Calculated properties

At the SevenNet-l3i5+D3(BJ) (machine-learned potential) level, LuYSc2O6 (R32) shows a lowest optical phonon frequency at Γ (imaginary shown as negative) of -172.8 1/cm.

According to r²SCAN, BaPbO3 (Imma) (+1% uniaxial strain along [100]) has a lowest optical phonon frequency at Γ (imaginary shown as negative) of 50.52 1/cm.